Calculated properties

r²SCAN run on RuSi15B8P8 (space group C2) finished: enthalpy of formation = -0.17 eV atom⁻¹